First-principles data

compound; system; theory; remark; result
regular-density glassy SiO2 (structure created by bond switching); one N2 molecule, passing through a ring of 7 Si and 7 O at one periodic cell's bottleneck, centred 2.32 Å from the nearest atom of the undisturbed structure, closest contact 2.53 Å between N of the gas and O of the glass; r2SCAN+rVV10; "this method missed its lab check on average over such films; the glass is a bond-switching model"; "ETS − E_gas for permeation (TS: highest point of the easiest path through the glass, gas: free-gas reference state) 0.99 eV; Ea for diffusion (highest transition state on the easiest route through the glass vs. the most stable site) 1.28 eV; zero-point energy correction to the permeation barrier 0.06 eV"
amorphous hydrogenated carbon (a-C:H) containing 36 at.% hydrogen (C96H54 model); one N2 molecule, site: one cell's bottleneck, ring: 17 C, center to nearest atom of undisturbed glass: 1.58 Å, shortest contact: N–H 2.01 Å; r2SCAN on r2SCAN+rVV10 geometries; "not checked against measurements; the glass is a bond-switching model; for the intact gas, which may also react with the glass"; "ETS − E_gas for permeation (TS: highest point of the easiest path through the glass, gas: free-gas reference state) 2.30 eV; Ea for diffusion (highest transition state on the easiest route through the glass vs. the most stable site) 2.14 eV"
Si4O5N2 (amorphous); one Ne atom, bottleneck of a single cell, ring of 7 Si + 2 N + 5 O, center 2.11 Å from nearest unperturbed host atom, min. contact Ne–N 2.31 Å; r2SCAN on r2SCAN+rVV10 geometries; "not checked against measurements; a learned potential made the glass; the barrier is only a lower bound for its path; the top is approximate, as no saddle converged"; "ETS − E_gas for permeation (TS: highest point of the easiest path through the glass, gas: free-gas reference state) 1.07 eV; Ea for diffusion (highest transition state on the easiest route through the glass vs. the most stable site) 1.11 eV"
Si28B6P4O75 model of BPSG with three B and two P for every 14 Si; one triplet O2 molecule, at one cell's bottleneck, in a ring of 7 Si, 1 B, 3 P and 11 O atoms, centred 2.42 Å from the nearest atom of the undisturbed glass, closest contact O to O 2.57 Å; PBE0-D3(BJ) on r2SCAN+rVV10 geometries; "not checked against measurements; the glass is a bond-switching model; the search can miss sites where the gas takes an electron or reacts"; "ETS − E_gas for permeation (TS: highest point of the easiest path through the glass, gas: free-gas reference state) 0.46 eV; Ea for diffusion (highest transition state on the easiest route through the glass vs. the most stable site) 0.66 eV"
amorphous SiCN:H with a hydrogen content of 39 at.% (simulation cell Si36N22C28H54); one N2 molecule, bottleneck geometry for a single cell: centre to nearest atom of the empty glass 2.04 Å, shortest guest–glass separation N···H 2.09 Å; r2SCAN+rVV10; "not checked against measurements; the glass is a bond-switching model; the top is approximate, as no saddle converged"; "ETS − E_gas for permeation (TS: highest point of the easiest path through the glass, gas: free-gas reference state) 0.45 eV; Ea for diffusion (highest transition state on the easiest route through the glass vs. the most stable site) 0.56 eV; zero-point energy correction to the permeation barrier 0.04 eV"
a-SiC:H (42 at.% H, Si40C44H60); one H2O molecule, single-cell bottleneck, ring: 9 Si + 9 C, centre to nearest atom of unperturbed glass: 1.56 Å, shortest contact: H–H 1.46 Å; rev-vdW-DF2 on r2SCAN+rVV10 geometries; "not checked against measurements; the glass is a bond-switching model; a lower path may be missing"; "ETS − E_gas for permeation (TS: highest point of the easiest path through the glass, gas: free-gas reference state) 1.17 eV; Ea for diffusion (highest transition state on the easiest route through the glass vs. the most stable site) 1.61 eV"
HfSiO4 (amorphous); one N2 molecule; r2SCAN on r2SCAN+rVV10 geometries; "not checked against measurements; a learned potential made the glass; in some cells what the saddle joins is unconfirmed, or the top is approximate, as no saddle converged"; "permeation energy barrier ΔE_perm (top of the easiest pathway through the glass, with the free gas as zero), median value for 5 cells 2.07 eV; median Ea for diffusion (highest transition state on the easiest route through the glass vs. the most stable site, n = 5 cells) 1.81 eV"
organosilicate glass (SiCOH) with CH3/Si = 2/3 (Si27C18O45H54 model); one CH4 molecule, at the migration bottleneck of one glass model, centred 1.98 Å from the nearest atom before gas insertion, tightest contact 2.02 Å from guest H to host H; rev-vdW-DF2 on r2SCAN+rVV10 geometries; "not checked against measurements; the glass is a bond-switching model; one of the path's saddles is unconfirmed, so the barrier may be too low"; "ETS − E_gas for permeation (TS: highest point of the easiest path through the glass, gas: free-gas reference state) 0.05 eV; Ea for diffusion (highest transition state on the easiest route through the glass vs. the most stable site) 0.29 eV"
H-free amorphous silicon oxycarbide with 9 at.% C (Si42C10O64 model); one NO molecule; r2SCAN+rVV10; "not checked against measurements; the glass is a bond-switching model; the search can miss sites where the gas takes an electron or reacts; in some cells what the saddle joins is unconfirmed, or the top is approximate, as no saddle converged, or the barrier is only a lower bound for its path"; "permeation energy barrier ΔE_perm (top of the easiest pathway through the glass, with the free gas as zero), median value for 5 cells 0.27 eV; E_top − E_gas for permeation, ZPE included (highest point of the easiest path through the glass above the free-gas level, 5-cell median) 0.32 eV; median Ea for diffusion (highest transition state on the easiest route through the glass vs. the most stable site, n = 5 cells) 0.65 eV; zero-point-corrected migration barrier (maximum along the most favorable pathway through the glass, referenced to the deepest site, median of 5 simulation cells) 0.67 eV"
amorphous SiCN:H with a hydrogen content of 21 at.% (simulation cell Si46N32C26H28); one HF molecule; PBE0-D3(BJ) on r2SCAN+rVV10 geometries; "not checked against measurements; the glass is a bond-switching model; for the intact gas, which may also react with the glass; may be too low, as a cell with no path isn't counted; in some cells the gas reacts beyond the saddle, or one of the path's saddles is unconfirmed, so the barrier may be too low"; "permeation energy barrier ΔE_perm (top of the easiest pathway through the glass, with the free gas as zero), median value for 3 cells 0.39 eV; median Ea for diffusion (highest transition state on the easiest route through the glass vs. the most stable site, n = 3 cells) 1.10 eV"
HfO2 (amorphous); one N2 molecule, bottleneck geometry for a single cell: centre to nearest atom of the empty glass 1.59 Å, shortest guest–glass separation N···Hf 2.22 Å; PBE0-D3(BJ) on r2SCAN+rVV10 geometries; "not checked against measurements; a learned potential made the glass; bonds of the glass change; for the intact gas, which may also react with the glass; the gas only turns or shifts at the saddle; a lower path may be missing"; "ETS − E_gas for permeation (TS: highest point of the easiest path through the glass, gas: free-gas reference state) 4.80 eV; Ea for diffusion (highest transition state on the easiest route through the glass vs. the most stable site) 3.33 eV"
Si32P4O74 supercell representing PSG with Si/P = 8; one HCl molecule; rev-vdW-DF2 on r2SCAN+rVV10 geometries; "not checked against measurements; the glass is a bond-switching model; for the intact gas, which may also react with the glass; in some cells a lower path may be missing"; "permeation energy barrier ΔE_perm (top of the easiest pathway through the glass, with the free gas as zero), median value for 5 cells 1.22 eV; median Ea for diffusion (highest transition state on the easiest route through the glass vs. the most stable site, n = 5 cells) 1.64 eV"
hydrogenated silicon nitride glass (SiN:H, H atomic fraction 20%) represented by Si44N62H26; one HF molecule; rev-vdW-DF2 on r2SCAN+rVV10 geometries; "not checked against measurements; the glass is a bond-switching model; for the intact gas, which may also react with the glass; may be too low, as a cell with no path isn't counted; in some cells one of the path's saddles is unconfirmed, so the barrier may be too low"; "permeation energy barrier ΔE_perm (top of the easiest pathway through the glass, with the free gas as zero), median value for 3 cells 0.33 eV; median Ea for diffusion (highest transition state on the easiest route through the glass vs. the most stable site, n = 3 cells) 1.04 eV"
amorphous SiBCN network in which 8% of the atoms are hydrogen (simulation cell Si28B24N54C8H10); one Ar atom, in the ring of 8 Si, 3 B and 11 N atoms forming one cell's bottleneck, centered 1.98 Å from the closest atom of the undeformed glass, with a closest contact of 2.27 Å between Ar and H; r2SCAN on r2SCAN+rVV10 geometries; "not checked against measurements; the glass is a bond-switching model"; ETS − E_gas for permeation (TS: highest point of the easiest path through the glass, gas: free-gas reference state) 1.76 eV
sp²-bonded amorphous phase of BN; one He atom, bottleneck in one glass cell, ring composition 8 B + 8 N, center-to-nearest-atom distance 2.03 Å in the unperturbed host, shortest contact r(He···B) = 2.17 Å; r2SCAN+rVV10; "not checked against measurements; the glass is a bond-switching model"; "ETS − E_gas for permeation (TS: highest point of the easiest path through the glass, gas: free-gas reference state) 0.39 eV; Ea for diffusion (highest transition state on the easiest route through the glass vs. the most stable site) 0.41 eV; zero-point energy correction to the permeation barrier 0.05 eV"
amorphous SiO2 with one OH group to six Si (modelled as Si36O75H6); one NH3 molecule, at one cell's bottleneck, in a ring of 9 Si and 9 O atoms, centred 1.73 Å from the nearest atom of the undisturbed glass, closest contact H to O 1.88 Å; r2SCAN+rVV10; "not checked against measurements; the glass is a bond-switching model"; "ETS − E_gas for permeation (TS: highest point of the easiest path through the glass, gas: free-gas reference state) 0.23 eV; Ea for diffusion (highest transition state on the easiest route through the glass vs. the most stable site) 1.02 eV; zero-point energy correction to the permeation barrier 0.17 eV"
organosilicate glass (SiCOH) with one methyl group to three Si (modelled as Si30C10O55H30); one triplet O2 molecule, at one cell's bottleneck, centred 1.77 Å from the nearest atom of the undisturbed glass, closest contact O to H 2.37 Å; r2SCAN on r2SCAN+rVV10 geometries; "not checked against measurements; the glass is a bond-switching model; the search can miss sites where the gas takes an electron or reacts"; "ETS − E_gas for permeation (TS: highest point of the easiest path through the glass, gas: free-gas reference state) 0.40 eV; Ea for diffusion (highest transition state on the easiest route through the glass vs. the most stable site) 0.46 eV"
carbon-bridged OSG (SiCOH) with bridging CH2:O = 1:3 (model Si32C16O48H32); one H2O molecule, bottleneck geometry for a single cell: centre to nearest atom of the empty glass 1.75 Å, shortest guest–glass separation H···O 1.89 Å; rev-vdW-DF2 on r2SCAN+rVV10 geometries; "not checked against measurements; the glass is a bond-switching model"; "ETS − E_gas for permeation (TS: highest point of the easiest path through the glass, gas: free-gas reference state) -0.12 eV; Ea for diffusion (highest transition state on the easiest route through the glass vs. the most stable site) 0.41 eV"
amorphous SiOCN network in which 11% of the atoms are hydrogen (simulation cell Si40O40N18C10H14); one CO molecule; r2SCAN+rVV10; "not checked against measurements; the glass is a bond-switching model; for the intact gas, which may also react with the glass; in some cells the barrier is only a lower bound for its path"; "permeation energy barrier ΔE_perm (top of the easiest pathway through the glass, with the free gas as zero), median value for 5 cells 0.66 eV; E_top − E_gas for permeation, ZPE included (highest point of the easiest path through the glass above the free-gas level, 5-cell median) 0.71 eV; median Ea for diffusion (highest transition state on the easiest route through the glass vs. the most stable site, n = 5 cells) 1.01 eV; zero-point-corrected migration barrier (maximum along the most favorable pathway through the glass, referenced to the deepest site, median of 5 simulation cells) 1.04 eV"
Si2N2O (amorphous); one H2 molecule, at the bottleneck of one simulation cell, within a ring of 7 Si, 5 N and 2 O, centered 1.96 Å from the nearest atom of the unperturbed glass, shortest contact H···O 1.99 Å; r2SCAN on r2SCAN+rVV10 geometries; "not checked against measurements; a learned potential made the glass"; "ETS − E_gas for permeation (TS: highest point of the easiest path through the glass, gas: free-gas reference state) 1.29 eV; Ea for diffusion (highest transition state on the easiest route through the glass vs. the most stable site) 1.14 eV"
hydrogenated a-Si containing 10 atomic percent hydrogen (represented by H12Si108); one Ne atom; PBE0-D3(BJ) on r2SCAN+rVV10 geometries; "not checked against measurements; a learned potential made the glass; in some cells the top is approximate, as no saddle converged"; "permeation energy barrier ΔE_perm (top of the easiest pathway through the glass, with the free gas as zero), median value for 5 cells 2.16 eV; median Ea for diffusion (highest transition state on the easiest route through the glass vs. the most stable site, n = 5 cells) 1.81 eV"